{"compound": "orthorhombic LiMgSbO4", "space_group": "Imma", "method": "r2SCAN meta-GGA", "volume [Å³/atom]": 11.3}
{"compound": "tetragonal Ti3Ta2Al15", "space_group": "I4/mmm", "method": "GGA-PBE", "magnetic moment [μB/atom]": 0.00}